First-principles data

We ran r²SCAN on P_In in cubic indium(III) phosphide (F-43m) (charge 0, C3v symmetry) and found that its mean distance from P to 3 P neighbours (for the defect's P, 64-site cell, one k-point) is 2.260 Å and its net spin moment is 0 μB.